First-principles data

Task: estimate the DFT-LDA result for Ni₅Be₄Si₂ (No. 71).
Answer: average volume per atom 10 Å^3/atom

Q: What does r2SCAN meta-GGA give for a (10-3) slab of YTa₃N₆ (No. 11)?
A: The surface energy σ is 1.1 J/m^2.

Q: What does r2SCAN meta-GGA give for CuZn₃₂Te₃₂ (No. 160) (remark: the magnetic order is undecided)?
A: The largest local moment is 0.12 Bohr magnetons, the saturation magnetization is 0.01 T and the abs((N_↑ − N_↓)/(N_↑ + N_↓)) at E_F is 51 %.

Q: What does r2SCAN meta-GGA give for the (311) surface of Ta3Co3GaSiAs (C222) (no spin) (remark: may be polar)?
A: The surface energy σ is 2.5 J/m^2.

Q: What does r²SCAN+rVV10 give for Hᵢ in ZnInSbTe (No. 160)?
A: The E_b of one added H atom is -1.62 eV, the effective volume of one added hydrogen atom is -5.5 Å³ and the H-induced change in net cell magnetic moment (one atom added) is 0.00 Bohr magnetons.

Task: estimate the r2SCAN meta-GGA result for ScAg₃Hg₂ (No. 123).
Answer: ρ 11.02 g/cm3, formation energy ΔE_cp relative to the most competing phases 43 meV/atom, atomisation energy per atom 2.41 eV/atom and density of states at the Fermi level 0.44 per eV per atom

Task: estimate the a calculation of effective masses (r²SCAN on HSE06's structure, without spin-orbit coupling) result for Pb₃Al₄O₉ (No. 35).
Answer: VB1–VB2 splitting at the VBM 0.24 eV

Task: estimate the r2SCAN meta-GGA result for V_O⁰ in Si₅As₆O₂₅ (No. 2) (O-rich growth conditions).
Answer: defect formation energy 1.4 eV

Task: estimate the r2SCAN meta-GGA result for Sc₆ThHf₇N₁₄ (No. 148).
Answer: formation energy from the elements -2.0 eV/atom

Q: What does r²SCAN+rVV10 give for CsRu₄Ge₃ (No. 123)?
A: The average volume per atom is 22 Å^3/atom.

Task: estimate the r2SCAN meta-GGA result for MnHfO3 (R-3).
Answer: formation energy from the elements -3.0 eV/atom

Q: What does r²SCAN+rVV10 give for CsLa₂CuSe₄ (No. 63)?
A: The magnetic moment per atom is 0.0 μB per atom.